Simulation summary

At the RPBE//rev-vdW-DF2 level, the reaction cyclo[C(CH3)(NCH3)N(CH3)SiH2]* → SiH2N(C(CH3)(NCH3))(CH3)* on Ni/Si-terminated NiSi(010) (axes b < a < c) (remark: a bond is so stretched that an adsorbate may be little more than its pieces; the barrier may be far too high, as the path may not begin at the reactant's lowest pose; the path may not begin at the reactant's pose) shows an activation energy (E_a) relative to the adsorbed reactant state of 0.31 eV.

At the DD-r2SCAN level, the N-Y pair (N(O)–Y(Zr)) in zircon (ZrSiO₄) (minimum-energy configuration at every charge state) (remark: the pair may not be bound; not checked against measurements) shows a lowest principal elastic dipole moment at charge -2 and E_F = E_v (positive sign: defect expands the lattice) of 16.9 eV, a middle principal elastic dipole moment at charge -2, Fermi level at VBM (sign convention: positive expands the crystal) of 17.0 eV and a largest elastic dipole eigenvalue at charge -2, Fermi energy at the valence-band maximum (positive if the lattice expands) of 23.1 eV.

At the HSE06 on r2SCAN+rVV10 geometries level, wurtzite AlN with Mg on 18.8% of the cation sites and compensating vacancies on 6.25% of the N sites (fully relaxed, one Al₃₉Mg₉N₄₅ SQS, lowest unconstrained polarization switching pathway found for 48 f.u.) (remark: not checked against measurements) shows a ferroelectric switching barrier of 67.8 meV per formula unit.

At the r2SCAN on HSE06 geometries level, the Pt interstitial (Ptᵢ) in GaN (charge +3, spin 1/2, about C1 symmetry, nucleus: Ga with 4 N at 1.82 to 2.09 Å and 1 Pt at 2.40 Å, 2.4 Å from the atom with the most spin) (remark: this charge is never the stable one; the isotropic part lacks core polarization; in a test radical the isotropic part was over 25% off the all-electron value) shows an isotropic hf interaction constant a of ⁶⁹Ga of -23.5 MHz and a b(⁶⁹Ga) (axial hf term, A∥ = a + 2b) of 1.16 MHz.

At the HSE06 on r2SCAN geometries level, In2O3 (Ia-3) with B on 3.12% of the In sites (9.5×10²⁰ cm⁻³) (periodic array of neutral dopants, site beside 6 O, at the undoped r2SCAN lattice, site symmetry 1, no spin-orbit coupling) (remark: not checked against measurements; another form is close in energy, and other methods may prefer it) shows an energy of the lowest VBM-derived level in the doped crystal relative to the undoped VBM of -0.167 eV, a spectral weight in the lowest-energy level arising from valence band edge splitting of 34 %, a doping shift ΔE_v of the second-lowest-energy component of the split VB edge of 0.099 eV, a VBM spectral weight (second split component from the bottom) of 38 %, a third-lowest valence band edge sublevel shift on doping of 0.233 eV and a SW of the third-lowest valence-band-edge sublevel of 9 %.

At the r2SCAN+rVV10 level, the etch step (*N)2(*NH)Si(NH2) + HF(g) + NH3(g) → (*N)(*NH)SiF(NH2) + *NH + NH3(g) (HF breaking the Si-N back bond (to *N), with NH3 as the proton's relay) on (0001) surface of β-Si₃N₄ with 6.0 NH₂ nm⁻² and 6.0 NH nm⁻² (simulation cell with a 1.50 nm² cross-section parallel to the surface) shows a change in zero-point energy from the separated reactants to the separated products of 0.16 eV.

According to rev-vdW-DF2, the carbon atom adsorbed on the Si/Ti termination of Ti₅Si₃(0001) (2.1 carbon atoms per square nanometre, energetically most favourable site) has a maximum displacement of the host atoms of 0.81 Å and a host-lattice strain energy of 0.80 eV.

At the DFT-r2SCAN level, Zn replacing Si at the 90° Lomer dislocation in Si (space group #227) (Burgers vector 1/2⟨110⟩, line along ⟨110⟩, glide plane (001), core structure: 5/7 ring, one defect per 15.4 Å of line) (remark: not checked against measurements; the crystal between the cell's cores is strongly sheared) shows a (-1/-2) transition level above the bulk valence band maximum for the defect at the dislocation core of 0.31 eV, a Fermi level above the bulk VBM at which the defect in the bulk changes between charge states +1 and 0 of 0.01 eV, a Fermi level above the bulk VBM at which the defect in the bulk changes between charge states 0 and -1 of 0.16 eV and a Fermi level above the bulk VBM at which the defect in the bulk changes between charge states -1 and -2 of 0.45 eV.

According to DD-PBE0 on HSE06 geometries, the Ge-vacancy pair (Ge(Al)–Vac(N)) in AlN (charge -1, spin 1/2, about Cs symmetry, nucleus: Ge with 3 N at 1.98 to 2.01 Å, part of the defect, 2.86 Å from the atom with the most spin) (remark: this charge is never the stable one) has an e²qQ/h of ⁷³Ge of 54.8 MHz and a spin density integrated over the atom's Voronoi cell of 0.094 electrons.

At the DFT-PBEsol level, Be at the Zr position (Be(Zr)) in rock-salt ZrN (remark: not checked against measurements) shows a change in defect formation energy at -1.5% volumetric strain under hydrostatic deformation of -106 meV, a change in defect formation energy at +1.5% volumetric strain under hydrostatic deformation of 92 meV, a formation energy shift under -2% in-plane biaxial strain on (001) of -297 meV, a formation energy shift under +2% in-plane biaxial strain on (001) of 138 meV, a ΔE_f at -1% strain under uniaxial stress along [100] of -55 meV and a ΔE_f at +1% strain under uniaxial stress along [100] of 35 meV.

According to binary-encounter-Bethe (BEB) theory on Hartree-Fock orbitals with an ωB97M-V threshold, gaseous IrCp(OH2) (name: aqua(cyclopentadienyl)iridium) (remark: not checked against measurements; a ground state's spin is unsure) has a k_iz (Maxwellian, T_e = 2 eV) of 2.3e-15 m³/s and a k_iz (Maxwellian, T_e = 3 eV) of 1e-14 m³/s.

At the DFT-r2SCAN level, a Ga atom (bonded to 4 O; 2.38 Å from the defect) at interstitial H (charge -1; as a hydroxyl; nearest metals Ga at 2.4 Å, In at 2.5 Å, Ga at 2.5 Å, Zn at 2.6 Å and Zn at 2.6 Å) in amorphous In-Ga-Zn oxide (In:Ga:Zn = 5:1:6) (remark: not checked against measurements; a learned potential made the glass; it may ionize in a larger cell; metals trap two of the electrons, and in HSE06 such forms are almost never as stable as charge +1; includes a lasting rearrangement of the glass; without the cell's charged background, about 0.2 eV higher per unit of positive charge; with the core hole its sign may differ) shows a ΔE_B(Ga 1s, initial state) with respect to the pristine-film Ga average of -0.29 eV and an initial-state Ga 1s core-level binding energy shift relative to the same atom in the defect-free structure of -0.15 eV.

According to r2SCAN+rVV10, the reaction O-NbF4* + H2O → O-NbF3(OH)* + HF (co-reactant's ligand exchange; following O-H* + NbF5 → O-NbF4* + HF; the grafted Nb is bonded to one O and one OH of the surface) on OH-terminated α-cristobalite SiO₂(101) with 4.9 OH nm⁻² as single silanols (calculated in a cell of 1.63 square nanometers) (remark: so low a frequency is only rough) has a lower limit for the imaginary reaction-coordinate frequency of the activated complex of 48 cm⁻¹.

At the ωB97M-V/SMD//B3LYP-D4 level, the aqueous oxidation of the Cd-S bond of Cd(OH)(H2O)2-SH (a cluster model of CdS) by H2O2 (3 further explicit waters, etchant at 1 mol/L, multistep oxidation) (remark: this method missed its lab check; includes the metal's uptake of water; the metal may hold too few waters) shows a ΔE_el(separated reactants → reactant complex) of -83.6 kJ/mol, an electronic energy of the first transition state relative to the separated reactants (Cd-O forms and Cd-O breaks) of -60.2 kJ/mol, a reaction intermediate electronic energy (bond not yet cleaved, incoming non-water group coordinated to the metal, zero at infinitely separated reactants) of -79.7 kJ/mol and an E_el(product complex) − E_el(separated reactants) of -212.3 kJ/mol.

According to RPBE ΔSCF on r2SCAN+rVV10 geometries, an N atom (bonded to H and 2 C, and to Ti of the surface) of intact adsorbed HNEtMe on bare TiN(100) surface (adsorbate coverage of 0.86 per nm²) (remark: not checked against measurements; the hole is probably overscreened in this small cell) has a core-level N 1s binding-energy shift (relative to N bonded to H and 2 C in gaseous HNEtMe, after adding the adsorbate-free surface's work function) of -1.07 eV.

According to harmonic transition-state theory on RPBE//rev-vdW-DF2, the reaction CCH2CHCC* + O* → CCHCHCC* + OH* on Ir(100) has a log10 of the forward rate constant in site⁻¹ s⁻¹ at 200 °C and unit coverages of 0.4, a log10 of the forward rate constant in site⁻¹ s⁻¹ at 300 °C and unit coverages of 2.7, a log10 of the forward rate constant in site⁻¹ s⁻¹ at 400 °C and unit coverages of 4.2 and a log10 of the site-normalized backward rate constant in s⁻¹ at unit coverages, 300 °C of 1.7.